Simulation summary

compound	symmetry	system	method	specific surface energy [J m-2]
Ag<sub>4</sub>Sb<sub>2</sub>Sr	#166	(10-10)-oriented surface, slab thickness = 5.4 Å	GGA-PBEsol	0.80
NiCu4Al5	Cm	(010) surface, 6.1 Å film	r²SCAN	1.58